r2SCAN gives Ag₂ScAlO₄ (space group P-3m1) an electron effective mass for density of states calculations of 0.62 m0, a N_c at 300 K of 1.2e+19 per cm³, an energy separation between the two lowest conduction bands of 1.47 eV, an effective mass of a hole (m*_h) of 1.2 m0, a m_h* (DOS) of 6.3 m0 and a valence-band effective DOS at 300 K of 4e+20 per cm³.
r2SCAN predicts that ZrSnO₄ (space group I4₁/a) has an electron effective mass for density of states calculations of 0.52 m0, a N_c at 300 K of 9.3e+18 per cm³, an energy separation between the two lowest conduction bands of 1.07 eV, an effective mass of a hole (m*_h) of 3.2 m0, a m_h* (DOS) of 6.0 m0 and a valence-band effective DOS at 300 K of 3.7e+20 per cm³.
r2SCAN gives Ca2ScUS6 (space group P21/c) an electron effective mass for density of states calculations of 4.0 m0, a N_c at 300 K of 2e+20 per cm³, an E(next same-spin CB) − E(lowest CB) of 0.00 eV, a m_h* (DOS) of 28 m0, a valence-band effective DOS at 300 K of 3.7e+21 per cm³ and a ΔE to next VB (same spin) of 0.00 eV.
r2SCAN gives LiAgPu₂S₄ (space group P2/m) an electron effective mass for density of states calculations of 9.1 m0, a N_c at 300 K of 6.8e+20 per cm³, an E(next same-spin CB) − E(lowest CB) of 0.00 eV, an energy of the opposite-spin conduction band minimum above the CBM of 1.36 eV, an effective mass of a hole (m*_h) of 0.52 m0 and a m_h* (DOS) of 0.78 m0.
r2SCAN+rVV10 gives NaAcOBr₂ (space group P4/nmm) an electron effective mass for density of states calculations of 1.2 m0, a N_c at 300 K of 3.3e+19 per cm³, an energy separation between the two lowest conduction bands of 0.20 eV, an effective mass of a hole (m*_h) of 2.8 m0, a m_h* (DOS) of 4.4 m0 and a valence-band effective DOS at 300 K of 2.3e+20 per cm³.
r2SCAN+rVV10 predicts that C₁₀H₁₂Br₄CuN₂ (space group C2/c) has an electron effective mass for density of states calculations of 11 m0, a N_c at 300 K of 8.5e+20 per cm³, an E(next same-spin CB) − E(lowest CB) of 0.00 eV, an energy of the opposite-spin conduction band minimum above the CBM of 1.75 eV, an effective mass of a hole (m*_h) of 3.1 m0 and a m_h* (DOS) of 2.3 m0.
r2SCAN+U gives RaCoTeO₆ (space group C2) an electron effective mass for density of states calculations of 9.9 m0, a N_c at 300 K of 7.8e+20 per cm³, an E(next same-spin CB) − E(lowest CB) of 0.05 eV, an effective mass of a hole (m*_h) of 8.8 m0, a m_h* (DOS) of 7.9 m0 and a valence-band effective DOS at 300 K of 5.6e+20 per cm³.
r2SCAN+rVV10 gives RbLiCe₂S₄ (space group Cmcm) an electron effective mass for density of states calculations of 1.1 m0, a N_c at 300 K of 3e+19 per cm³, an E(next same-spin CB) − E(lowest CB) of 0.00 eV, a m_h* (DOS) of 29 m0, a valence-band effective DOS at 300 K of 3.9e+21 per cm³ and a ΔE to next VB (same spin) of 0.00 eV.
r2SCAN gives CsRa₂BiO₅ (space group Immm) an electron effective mass for density of states calculations of 0.59 m0, a N_c at 300 K of 1.1e+19 per cm³, an energy separation between the two lowest conduction bands of 2.51 eV, an effective mass of a hole (m*_h) of 2.5 m0, a m_h* (DOS) of 5.5 m0 and a valence-band effective DOS at 300 K of 3.2e+20 per cm³.
r2SCAN+rVV10 gives TlMgAuSe₂ (space group P2/c) an electron effective mass for density of states calculations of 0.63 m0, a N_c at 300 K of 1.2e+19 per cm³, an energy separation between the two lowest conduction bands of 0.23 eV, an effective mass of a hole (m*_h) of 0.72 m0, a m_h* (DOS) of 1.2 m0 and a valence-band effective DOS at 300 K of 3.2e+19 per cm³.
r2SCAN predicts that Tl2GeF4 (space group Fmm2) has an electron effective mass for density of states calculations of 1.0 m0, a N_c at 300 K of 2.5e+19 per cm³, an energy separation between the two lowest conduction bands of 0.38 eV, an effective mass of a hole (m*_h) of 2.7 m0, a m_h* (DOS) of 5.7 m0 and a valence-band effective DOS at 300 K of 3.4e+20 per cm³.
r2SCAN+U predicts that MnNbVO₆ (space group P2₁/m) has an electron effective mass for density of states calculations of 16 m0, a N_c at 300 K of 1.5e+21 per cm³, an E(next same-spin CB) − E(lowest CB) of 0.00 eV, an effective mass of a hole (m*_h) of 18 m0, a m_h* (DOS) of 16 m0 and a valence-band effective DOS at 300 K of 1.6e+21 per cm³.